the gas-phase dissociative electron attachment e⁻ + SnMeI2 → SnI2⁻ + CH3 by PBE0-D3(BJ)//ωB97X-D3(BJ) (remark: not checked against measurements) -> thermochemical onset at 0 K -0.79 eV
4H-SiC, interstitial C (Cᵢ), most favourable atomic arrangement for each defect charge by HSE06 (remark: the spin is unsure; not checked against measurements) -> thermodynamic transition level ε(+1/0) relative to the valence band maximum at a hydrostatic volumetric strain of -1.5% 1.537 eV, thermodynamic transition level ε(+1/0) relative to the valence band maximum at a hydrostatic volumetric strain of +1.5% 1.478 eV, defect level E(+1/0) − E_v, (001) biaxial strain of -2% 1.503 eV, defect level E(+1/0) − E_v, (001) biaxial strain of +2% 1.333 eV, Fermi level above E_V at which the stable charge state changes between +1 and 0, for the lowest-energy defect orientation at -1% strain under uniaxial stress along [100] 1.418 eV, Fermi level above E_V at which the stable charge state changes between +1 and 0, for the lowest-energy defect orientation at +1% strain under uniaxial stress along [100] 1.478 eV
one Nb atom on free-standing monolayer 1H-WS2 with one S vacancy in the upper face by HSE06+rVV10 on r2SCAN+rVV10 geometries (remark: not checked against measurements; from below, a trap on the path costs more to leave) -> crossing barrier from the upper face to the lower face, with the landed adatom as initial state 4.96 eV, activation energy for passing through the sheet from below, starting from the landing site 1.94 eV
a 2-atom W cluster on bare Si(100), with buckled dimers (p(2×2)), unreacted with the surface by r2SCAN+rVV10 (remark: this method missed its lab check; may include a change of the surface itself; an atom lies within the surface; rests on an intact structure that is metastable against reacting with the surface) -> energy of the heaped or upright form less the flat-lying form 1.53 eV